When the recoil ejection of Ru from the surface of Ru(0001), with a quarter layer of O in hcp hollows (2×2) (outward normal recoil of Ru (10 Ru-Ru, 1 Ru-O surface bonds, depth 1.14 Å below the top atom), cell area 1.01 nm², 0 K) is calculated with r2SCAN molecular dynamics (remark: not checked against measurements), the estimated outward kinetic energy of the ejected Ru atom after a recoil of 9.66 eV is 0.47 eV and the estimated outward kinetic energy of the ejected Ru atom after a recoil of 12.31 eV is 3.20 eV.